Simulation summary

Crystal, Symmetry, Case, Method, Remark, Result, experiment
1T-hafnium ditelluride, -, uniaxial [11-20] strain of -0.8%, r2SCAN+D3(BJ), -, unit-cell parameter a 3.963 Å; unit-cell edge length c 6.769 Å; crystallographic density Dx 7.858 g/cm³; average nearest-neighbor distance 2.873 Å; d_min(Te–first shell) 2.873 Å; largest Te–ligand distance in the first coordination shell 2.879 Å, "unstrained HfTe2 (CdI2 type, P-3m1): a = 3.951, c = 6.659 Å"
Ir3MoNb4, #139, -, PET-OMat-S (machine-learned potential), -, formation enthalpy -0.3 eV atom⁻¹, -
NiMnP, #129, -, PBEsol+DMFT, -, largest screened d-shell local moment in the paramagnetic phase 2.191 μB; largest instantaneous d-shell magnetic moment 2.721 μB, -
Ti4Si2CN, #164, -, r2SCAN+D3(BJ)-ATM, -, formation enthalpy -1.1 eV atom⁻¹, -
CrMn8, #139, -, LDA, doubtful, V/N 10 A^3/atom, -
Al2Au3PdZr2, #156, -, SOGGA, -, V/N 18 A^3/atom, -
SnSi4O9, #5, -, r2SCAN0, -, calculated electronic band gap 5.4 eV, -
Cu2BaAs2, #129, -, PET-OMat-S (machine-learned potential), -, formation enthalpy -0.5 eV atom⁻¹, -
GeTeF6, R-3, at 10 GPa, LDA, -, V/N 13 A^3/atom, -
Pb4SnSe2Te3, R3m, at 2 GPa, GFN1-xTB (tight binding), -, V/N 27 A^3/atom, -
MgCaGe, #189, "+2.4% strain along [0001], no Poisson relaxation", SOGGA11, -, median energy of optical transitions 2.192 eV; strain energy Es 3.050 meV atom⁻¹; tension-positive uniaxial stress 1.933 GPa, -
SnCdAg2STe3, #9, -, PBEsol, -, isotropic shear modulus μ (Hill approximation) 13.65 GPa; polycrystalline Young's modulus (Hill) 37.21 GPa; Poisson's ratio (Voigt–Reuss–Hill average) 0.363; vL (polycrystal) 3.275 km s⁻¹; polycrystalline transverse sound velocity 1.519 km s⁻¹; Debye temperature from elastic constants 163.5 K, -
lead dioxide (PbO2), #225, -, HSE06+D3(BJ), -, calculated electronic band gap 0.0 eV, "PbO2 (β, P42/mnm): optical gap 1.7 eV"
Au2Pb, Fd-3m, -1.5% biaxial strain in the (001) plane, PBEsol, without LO-TO splitting, highest Γ-point phonon frequency 190 cm⁻¹, -
VRe, P21/m, +4.5% shear strain between [010] and [100], MVS, -, N(E) within ~0.2 eV of EF 0.530 states/eV per atom; average vF 5.298 10⁵ m/s, -
Al3MgEu, #119, -, PBEsol, -, crystallographic density Dx 3.928 g/cm³; average nearest-neighbor distance 2.757 Å; unit-cell parameter a 4.324 Å; unit-cell edge length c 11.63 Å; average distance from the Eu site to its 16 nearest neighbors 3.465 Å, -